Calculated properties

With PBEsol, we obtain for NiAs-type MoN [P63/mmc] (+3% uniaxial strain along [11-20], other dimensions held) (remark: doubtful) a strain-induced change in total energy of 15.55 meV per atom. Calculations on iridium platinum silicide (IrPt₇Si₈) [Pm, monoclinic] (+3% biaxial strain in the (100) plane) with MACE-MPA-0 (machine-learned potential) yield a strain-induced change in total energy of 26.47 meV per atom and a direction-averaged in-plane stress σip (positive for tension) of 8.847 GPa. Calculations on beta-hafnium molybdate (+1% biaxial strain in the (001) plane) with PBEsol yield a strain-induced change in total energy of 1.336 meV per atom and a direction-averaged in-plane stress σip (positive for tension) of 1.960 GPa. Calculations on ordered W₀.₅Mo₀.₅Si₂ [P2, monoclinic] (-1.5% biaxial strain in the (001) plane) with revPBE (remark: doubtful: it includes the strain energy of another functional's geometry) yield a strain-induced change in total energy of 20.19 meV per atom. With PET-OMAD-S (machine-learned potential), we obtain for perovskite BiSrO₃ (+1.5% biaxial strain in the (001) plane) a strain-induced change in total energy of 4.770 meV per atom and a direction-averaged in-plane stress σip (positive for tension) of 3.303 GPa. Calculations on HfTiOs2As2 [Amm2] (+0.5% biaxial strain in the (100) plane) with LDA yield a strain-induced change in total energy of 0.762 meV per atom and a direction-averaged in-plane stress σip (positive for tension) of 1.679 GPa. Calculations on HfZrCN [Pm] (+2% uniaxial strain along [010], other dimensions held) with PET-OMat-S (machine-learned potential) yield a strain-induced change in total energy of 6.633 meV per atom and a tension-positive uniaxial stress of 8.445 GPa. Calculations on delta-tungsten mononitride (+1.6% biaxial strain in the (0001) plane) with PBE (remark: doubtful) yield a strain-induced change in total energy of 10.25 meV per atom. Calculations on yttrium scandium aluminum nitride (YScAl₂N₄) [P2/m, monoclinic] (-0.5% biaxial strain in the (001) plane) with LDA yield a strain-induced change in total energy of 0.930 meV per atom and a direction-averaged in-plane stress σip (positive for tension) of -2.705 GPa. With r2SCAN, we obtain for Sn₃CaSe₂S₂ [P4/mmm, tetragonal] (+1% biaxial strain in the (001) plane) a strain-induced change in total energy of 2.258 meV per atom and a direction-averaged in-plane stress σip (positive for tension) of 1.364 GPa. Calculations on strontium titanium tin oxide (Sr₂TiSnO₆) [P4/m, tetragonal] (-2.25% biaxial strain in the (110) plane) with PET-OMat-S (machine-learned potential) yield a strain-induced change in total energy of 14.11 meV per atom and a direction-averaged in-plane stress σip (positive for tension) of -8.021 GPa. Calculations on magnesium mercury zinc oxide (Mg₂HgZnO₄) [P4mm, tetragonal] (+1.2% shear strain between [110] and [001]) with PET-MAD-S 1.6 (machine-learned potential) yield a strain-induced change in total energy of 0.226 meV per atom and a stress in shear of 0.506 GPa.